Calculated properties

* NaYOsH6 (F-43m): r2SCAN with spin-orbit coupling valley splitting energy at the top of the valence band with the r2SCAN meta-GGA 484 meV